With r2SCAN on r2SCAN+rVV10 geometries, we obtain for a surface Cu atom (bonded to H and 7 Cu; level with the adsorbate-free surface's top heavy atom; one of 2 alike) beside the adsorbed product of the step H2 → H* + H* (H2 dissociates at a bond to H) on bare Cu(110) (coverage 0.93 per nm²) (remark: the product may have lower forms) a ground-state Bader charge of Cu of 0.11 e and a Bader charge on Cu in the core-hole state, including the charge of the hole of 0.58 e.